| Crystal | Symmetry | Functional | Result |
|---|---|---|---|
| monoclinic Fe-Pt-In compound Fe2Pt8In | C2/m | r²SCAN | field gradient's asymmetry (Fe) 0.18 |
| orthorhombic Ba-Mg-Ga compound Ba2MgGa | Cmcm | r²SCAN | field gradient's asymmetry (Ba) 0.22; field gradient Vzz (Mg) -1.75 ×10²¹ V/m²; field gradient's asymmetry (Mg) 0.61 |
| monoclinic Ta-Rh-Pt compound Ta2Rh2Pt | C2/m | r²SCAN | field gradient's asymmetry (Ta) 0.67 |
| orthorhombic Ta-Ni-Pt compound TaNiPt6 | Fmmm | r²SCAN | field gradient's asymmetry (Ta) 0.24; field gradient's asymmetry (Ni) 0.07 |
| CoPt3 | Cmmm | r²SCAN | field gradient's asymmetry (Co) 0.37 |
| tetragonal LiSi (lithium silicide) | I41/a | r²SCAN | field gradient's asymmetry (Li) 0.95; quadrupole coupling size (Li) 0.041 MHz; highest NQR line (Li) 0.023 MHz |
| Y2RhPtIn4 | Amm2 | r²SCAN | field gradient's asymmetry (Rh) 0.07; field gradient Vzz (Pt) 8.75 ×10²¹ V/m²; field gradient's asymmetry (Pt) 0.76 |
| monoclinic Y2Cu2Si (yttrium copper silicide) | C2/c | r²SCAN | field gradient's asymmetry (Si) 0.48 |
| rhombohedral Mn3V(PO4)6 | R3 | r²SCAN+U | field gradient's asymmetry (V) 0.00 |
| hexagonal La-Pd-Pt-In compound La3PdPt2In3 | P-62m | r²SCAN | field gradient's asymmetry (La) 0.28 |
| orthorhombic W2IrB2 (tungsten iridium boride) | Immm | r²SCAN | field gradient's asymmetry (B) 0.17 |
| orthorhombic SrLaAuSe3 (strontium lanthanum gold selenide) | Pnma | r²SCAN+rVV10 | field gradient's asymmetry (La) 0.10 |